r2SCAN meta-GGA run on amorphous In-Ga oxide (In:Ga = 1:2), O atom (bonded to 1 In and 3 Ga at 1.92 to 2.23 Å), defect-free, quenched sample 8 (remark: such values missed their lab check; a learned potential made the glass) finished: quadrupole coupling C_Q of ¹⁷O = -2.05 MHz, field-gradient asymmetry η = 0.39
HSE06 on r2SCAN geometries run on amorphous In-Ga mixed oxide with a molar In-to-Ga ratio of 1:5, O atom (bonded to 3 Ga at 1.85 to 1.87 Å) (the lower in coupling of 2 such), undefected host, quenched structure no. 3 (remark: such values missed their lab check; a learned potential made the glass) finished: quadrupole coupling C_Q of ¹⁷O = -3.81 MHz
LAK on r2SCAN geometries run on amorphous 1:4:1 indium-gallium-zinc oxide, O atom (bonded to 3 Ga; 3.75 Å from the defect) at an O vacancy holding one H (charge +1; as H on metal; the missing O was bonded to 2 Ga; nearest metals Ga at 1.8 Å, Ga at 2.4 Å, Zn at 2.7 Å, Ga at 2.9 Å and Zn at 3.0 Å) (remark: such values missed their lab check; a learned potential made the glass) finished: quadrupole coupling C_Q of ¹⁷O = 4.72 MHz
r2SCAN meta-GGA run on amorphous Ga-Zn mixed oxide with a molar Ga-to-Zn ratio of 2:1, O atom (bonded to 3 Ga; 3.08 Å from the defect) at an O vacancy (charge +2; the missing O was bonded to 3 Ga; nearest metals Ga at 2.0 Å, Ga at 2.5 Å, Ga at 3.1 Å, Ga at 3.5 Å and Ga at 3.5 Å) (remark: such values missed their lab check; a learned potential made the glass) finished: quadrupole coupling C_Q of ¹⁷O = 5.71 MHz, field-gradient asymmetry η = 0.41
HSE06 on r2SCAN geometries run on amorphous In-Ga-Zn oxide (In:Ga:Zn = 3:2:1), O atom (bonded to 2 In and 1 Ga at 1.87 to 2.13 Å), defect-free, quenched sample 3 (remark: such values missed their lab check; a learned potential made the glass) finished: quadrupole coupling C_Q of ¹⁷O = 6.26 MHz
r2SCAN meta-GGA run on amorphous In-Zn oxide (In:Zn = 5:1), O atom (bonded to 4 In; 2.97 Å from the defect) at interstitial H (charge -1; as a hydroxyl; nearest metals Zn at 2.3 Å, Zn at 2.6 Å, In at 2.7 Å, In at 2.7 Å and In at 3.0 Å) (remark: such values missed their lab check; a learned potential made the glass; it may ionize in a larger cell; metals trap two of the electrons, and in HSE06 such forms are almost never as stable as charge +1; includes a lasting rearrangement of the glass; the sign means little, as η is near 1) finished: quadrupole coupling C_Q of ¹⁷O = 2.45 MHz, field-gradient asymmetry η = 0.94
HSE06 on r2SCAN geometries run on amorphous Ga-Zn oxide (Ga:Zn = 1:1), O atom (bonded to 3 Ga; 3.25 Å from the defect) at an O vacancy holding one H (charge -1; as H on metal; the missing O was bonded to 2 Ga and 1 Zn; nearest metals Ga at 1.9 Å, Zn at 2.1 Å, Ga at 2.6 Å, Zn at 3.0 Å and Zn at 3.1 Å) (remark: such values missed their lab check; a learned potential made the glass; metals trap two of the electrons) finished: quadrupole coupling C_Q of ¹⁷O = 5.19 MHz
r2SCAN meta-GGA run on amorphous In-Zn oxide (In:Zn = 2:1), O atom (bonded to 2 In and 2 Zn at 2.03 to 2.16 Å), defect-free, quenched sample 7 (remark: such values missed their lab check; a learned potential made the glass) finished: quadrupole coupling C_Q of ¹⁷O = -2.89 MHz, field-gradient asymmetry η = 0.18
LAK on r2SCAN geometries run on amorphous In-Ga mixed oxide with a molar In-to-Ga ratio of 2:1, O atom (bonded to 2 In and 2 Ga; 2.17 Å from the defect) at an O vacancy (charge +2; the missing O was bonded to 1 In and 2 Ga; nearest metals Ga at 2.1 Å, Ga at 2.2 Å, In at 2.3 Å, Ga at 3.2 Å and In at 3.5 Å) (remark: such values missed their lab check; a learned potential made the glass) finished: quadrupole coupling C_Q of ¹⁷O = -2.18 MHz